{"formula": "6.25 cat.% La + 3.12 cat.% Ce co-doped tetragonal ZrO2 (P42/nmc) with compensating O vacancies on 1.56% of O sites", "case": "stress-free, Zr29La2CeO63 SQS supercell, one configuration", "xc": "r2SCAN meta-GGA", "remark": "not checked against measurements", "pseudocubic short-axis length [Å]": 5.150, "intermediate pseudocubic lattice parameter [Å]": 5.157, "longest pseudocubic lattice constant [Å]": 5.240}
{"formula": "tetragonal (P42/nmc) phase of HfO2 doped with Ba on 6.25% of cation sites, with 3.12% of the O sites vacant for charge compensation", "case": "+2% biaxial strain relative to the polar phase's (001) plane, lowest-energy orientation for this phase, one Hf30Ba2O62 SQS cell", "xc": "r2SCAN+rVV10", "remark": "not checked against measurements; the tetragonal cell is distorted, and is tetragonal only on average", "pseudocubic short-axis length [Å]": 5.050, "intermediate pseudocubic lattice parameter [Å]": 5.114, "longest pseudocubic lattice constant [Å]": 5.384}
{"formula": "antipolar orthorhombic (Pbca) ZrO2 with La on 6.25% of the cation sites and Nb on 6.25% of the cation sites", "case": "stress-free, one quasi-random Zr28La2Nb2O64 cell", "xc": "DFT (PBEsol)", "remark": "not checked against measurements", "pseudocubic short-axis length [Å]": 5.058, "intermediate pseudocubic lattice parameter [Å]": 5.103, "longest pseudocubic lattice constant [Å]": 5.262}
{"formula": "tetragonal (P42/nmc) phase of Hf0.5Zr0.5O2 doped with La on 12.5% of cation sites, with 3.12% of the O sites vacant for charge compensation", "case": "-2% biaxial strain relative to the polar phase's (001) plane, lowest-energy orientation for this phase, one Hf14Zr14La4O62 SQS cell", "xc": "r2SCAN meta-GGA", "remark": "not checked against measurements; the tetragonal cell is distorted, and is tetragonal only on average", "pseudocubic short-axis length [Å]": 5.023, "intermediate pseudocubic lattice parameter [Å]": 5.202, "longest pseudocubic lattice constant [Å]": 5.244}
{"formula": "non-polar orthorhombic (Pbcn) HfO2 with Ce on 12.5% of the cation sites, with the dopants filling adjacent cation planes in turn, normal to the polar phase's b axis", "case": "Hf28Ce4O64 cell at its equilibrium lattice parameters", "xc": "r2SCAN meta-GGA", "pseudocubic short-axis length [Å]": 4.985, "intermediate pseudocubic lattice parameter [Å]": 5.255, "longest pseudocubic lattice constant [Å]": 5.723}
{"formula": "Ti-doped tetragonal ZrO2 (P42/nmc) with 6.25% of the cation sites substituted", "case": "-1% biaxial strain relative to the polar phase's (001) plane, lowest-energy orientation for this phase, one Zr30Ti2O64 SQS cell", "xc": "r2SCAN meta-GGA", "remark": "not checked against measurements", "pseudocubic short-axis length [Å]": 5.002, "intermediate pseudocubic lattice parameter [Å]": 5.108, "longest pseudocubic lattice constant [Å]": 5.235}
{"formula": "antipolar orthorhombic (Pbca) Hf0.5Zr0.5O2 with Pb on 3.12% of the cation sites and compensating vacancies on 1.56% of the O sites", "case": "stress-free, one quasi-random Zr16Hf15PbO63 cell", "xc": "DFT (PBEsol)", "remark": "not checked against measurements", "pseudocubic short-axis length [Å]": 5.003, "intermediate pseudocubic lattice parameter [Å]": 5.081, "longest pseudocubic lattice constant [Å]": 5.249}
{"formula": "antipolar o-Hf0.75Zr0.25O2 (Pbca) with uncompensated V_O on 3.12% of O sites", "case": "stress-free, Hf24Zr8O62 SQS supercell, one configuration", "xc": "DFT-LDA", "remark": "not checked against measurements", "pseudocubic short-axis length [Å]": 4.959, "intermediate pseudocubic lattice parameter [Å]": 4.988, "longest pseudocubic lattice constant [Å]": 5.185}
{"formula": "tetragonal (P42/nmc) ZrO2 with Mg on 3.12% of the cation sites and Mo on 3.12% of the cation sites", "case": "stress-free, one quasi-random Zr30MgMoO64 cell", "xc": "r2SCAN meta-GGA", "remark": "not checked against measurements", "pseudocubic short-axis length [Å]": 5.091, "intermediate pseudocubic lattice parameter [Å]": 5.093, "longest pseudocubic lattice constant [Å]": 5.224}
{"formula": "Y-doped antipolar orthorhombic Pbca ZrO2 with 6.25% Y on the cation sites and 1.56% charge-compensating O vacancies on the O sites", "case": "-2% biaxial strain relative to the polar phase's (001) plane, lowest-energy orientation for this phase, one Zr30Y2O63 SQS cell", "xc": "DFT-LDA", "remark": "not checked against measurements", "pseudocubic short-axis length [Å]": 4.931, "intermediate pseudocubic lattice parameter [Å]": 5.116, "longest pseudocubic lattice constant [Å]": 5.232}
{"formula": "antipolar o-HfO2 (Pbca) with 6.25% of cation sites occupied by Lu and 6.25% by Ta", "case": "stress-free, Hf28Lu2Ta2O64 SQS supercell, one configuration", "xc": "DFT-LDA", "remark": "not checked against measurements", "pseudocubic short-axis length [Å]": 4.952, "intermediate pseudocubic lattice parameter [Å]": 5.006, "longest pseudocubic lattice constant [Å]": 5.178}
{"formula": "P21/c monoclinic phase of ZrO2 with Ba dopants at 6.25% of cation sites and charge-neutralizing O vacancies at 3.12% of sites", "case": "0% biaxial strain relative to the polar phase's (111) plane, lowest-energy orientation for this phase, one Zr30Ba2O62 SQS cell", "xc": "DFT-LDA", "remark": "not checked against measurements; the monoclinic phase is strongly distorted", "pseudocubic short-axis length [Å]": 4.906, "intermediate pseudocubic lattice parameter [Å]": 5.068, "longest pseudocubic lattice constant [Å]": 5.271}